Calculated properties

compound & space group & case & method & remark & workfunction [eV] \\
\hline
(110)-oriented AuNiSb surface & No. 216 & 6.4 Å film & r²SCAN+rVV10 & - & 4.81 \\
(100)-oriented MgZr2In surface & No. 139 & 10.9 Å film & r²SCAN & - & 3.87 \\
(110)-oriented ScHfN2 surface & No. 123 & 9.0 Å film & PBEsol & doubtful & 2.23 \\
(11-20)-oriented PdNiCu2 surface & No. 166 & 6.5 Å film & HSEsol & doubtful & 4.39 \\
Sr3Co2O4Cl2 & - & (101) film, about 8 Å thick, with Mn for the outermost Co & GAM & - & 3.32 \\
(010)-oriented Ir6Zn5Ge surface & No. 65 & 19.1 Å film & LDA & - & 5.00 \\
(11-20)-oriented Ti2Ta2Ru3Cu surface & No. 160 & 4.4 Å film & r²SCAN+D3(BJ)-ATM & - & 4.33 \\
(010)-oriented monoclinic RuP4 surface & - & 7.0 Å film & PBEsol & - & 5.13 \\
(001)-oriented Pt5Pd4 surface & No. 71 & 17.5 Å film & r²SCAN & - & 5.48 \\
(101)-oriented V4SiSb2 surface & No. 140 & 6.3 Å film & r²SCAN & - & 4.28 \\
(100)-oriented CoPt4Ni4 surface & No. 139 & 7.9 Å film & r²SCAN & - & 4.62 \\
(110)-oriented Y5CuIn4 surface & No. 123 & 7.4 Å film & WC & - & 3.15 \\